First-principles data

Compound  Symmetry  Case  Functional  Result
(010)-oriented SrCF surface  C2/m, #12  10.2 Å thick film  r2SCAN+rVV10  EA 1.1 eV
NaLi2AsO4  Pmn21, #31  nitrogen on the oxygen site (NO) (site 2 of 3), sublattice concentration 1/16  r2SCAN+D3(BJ)  calculated E_gap (HOMO-LUMO) 1.614 eV